First-principles data

- AuCuCs2Cl2Br4 (No. 139): r2SCAN calculated minimum direct band gap 0.576 eV
- Fr2AsOF5 (No. 107), -2.4% uniaxial strain along [110], other dimensions held: r2SCAN+D4 electron effective mass 0.67 m_e
- HfTiO4 (I-4m2): DD-PBE0 calculated band gap 4.0 eV; vs measured: HfTiO4 (orthorhombic, Pbcn): optical gap = 3.42 eV (film, annealed, indirect allowed transition, XPS Hf:Ti 0.38:0.62, optical absorption)
- cesium rubidium copper hydride CsRbCu2H4 (No. 216): r2SCAN-L electron effective mass 0.25 m_e
- Mo-Ir-Co compound Mo2IrCo5 (No. 38), +1.5% shear strain between [010] and [100]: r2SCAN total magnetic moment per atom 0.5 Bohr magnetons per atom
- Ti-Mo compound TiMo4 (No. 12), +1% biaxial strain in the (010) plane: r2SCAN longest Ti bond length in the first coordination shell 2.804 angstrom, lattice strain Δd/d_0 of the (010) planes -0.960 %
- ScAgV2O7 (C2): HSE06 calculated minimum direct band gap 3.706 eV
- In6AuNiCoPd (No. 6), -3% biaxial strain in the (001) plane: LDA electronic density of states near the Fermi level (within about 0.2 eV) 0.374 states/eV per atom